Within PET-OMat-S (machine-learned potential), B2NP in Pmc21 (+3.6% biaxial strain in the (001) plane, other dimensions held) is found to have a strain energy of 37.68 meV per atom and a ⟨σ_∥⟩ (tension positive) of 17.72 GPa.
Cs4Cu4Te3Se in Cm (-4.5% uniaxial strain along [100]) was studied in r2SCAN, where its strain energy equals 4.335 meV per atom and its σ_uniaxial (tensile > 0) equals -0.722 GPa.
rock-salt PbTe in Fm-3m (+2.25% uniaxial strain along [110]) was studied in GFN1-xTB (tight binding), where its strain energy equals 2.524 meV per atom and its σ_uniaxial (tensile > 0) equals 1.211 GPa.
CuLi5O4 in C2/m, No. 12 ((100)-plane biaxial strain: -1.5%, cell clamped out of plane) was studied in PBEsol, where its strain energy equals 2.736 meV per atom and its ⟨σ_∥⟩ (tension positive) equals -3.218 GPa.
Within r2SCAN, ScGaAl2N4 in P-42m (-3% uniaxial strain along [001]) is found to have a strain energy of 4.397 meV per atom and a σ_uniaxial (tensile > 0) of -3.650 GPa.
Within MACE-MPA-0 (machine-learned potential), ordered Ge0.875Si0.125 in Cm, No. 8 (shear strain of +2.25% between the [100] and [010] directions) is found to have a strain energy of 1.263 meV per atom and a shear component of the stress tensor of 0.783 GPa.
ordered Cs1.5K0.5LiP in Pm, No. 6 (shear strain of +2.25% between the [001] and [010] directions) was studied in PET-OMAD-S (machine-learned potential), where its strain energy equals 0.443 meV per atom and its shear component of the stress tensor equals 0.193 GPa.
Within r2SCAN, ordered Zn0.5Cd0.25Hg0.25S0.75Se0.25 in Pm, No. 6 (biaxial ε_∥ = +2.4%, (001) plane) is found to have a strain energy of 8.133 meV per atom and a ⟨σ_∥⟩ (tension positive) of 2.317 GPa.
ZrBaO3 in I4/mcm, No. 140 (biaxial ε_∥ = -1.5%, (001) plane) was studied in PET-OMat-S+D3(BJ) (machine-learned potential), where its strain energy equals 5.995 meV per atom and its ⟨σ_∥⟩ (tension positive) equals -4.339 GPa.
Within r2SCAN, tetragonal scheelite BiVO4 in I41/a (+2% biaxial strain in the (001) plane) is found to have a strain energy of 6.903 meV per atom and a ⟨σ_∥⟩ (tension positive) of 4.220 GPa.
chalcopyrite ZnGeSb2 ((001)-plane biaxial strain: +3%, cell clamped out of plane) was studied in PET-OMAD-S (machine-learned potential), where its strain energy equals 16.23 meV per atom and its ⟨σ_∥⟩ (tension positive) equals 2.948 GPa.
zinc-blende AlP in F-43m (-1.6% biaxial strain in the (111) plane) was studied in r2SCAN, where its strain energy equals 6.872 meV per atom and its ⟨σ_∥⟩ (tension positive) equals -3.414 GPa.
Within GFN1-xTB (tight binding), ordered GaP0.75As0.25 in P3m1, No. 156 (biaxial ε_∥ = -0.5%, (11-20) plane) is found to have a strain energy of 0.485 meV per atom and a ⟨σ_∥⟩ (tension positive) of -0.686 GPa.
Within PBEsol, MgCaPH in R-3m, No. 166 ((11-20)-plane biaxial strain: +2%, cell clamped out of plane) is found to have a strain energy of 5.305 meV per atom and a ⟨σ_∥⟩ (tension positive) of 2.252 GPa.
ordered MgSe0.5Te0.5 in R3m, No. 160 (biaxial ε_∥ = -2.4%, (0001) plane) was studied in PET-OMat-S (machine-learned potential), where its strain energy equals 7.676 meV per atom and its ⟨σ_∥⟩ (tension positive) equals -1.701 GPa.
KGeO6I in P312, No. 149 (-1.2% uniaxial strain parallel to [1-100]) was studied in OFR2, where its strain energy equals 0.992 meV per atom and its σ_uniaxial (tensile > 0) equals -1.764 GPa.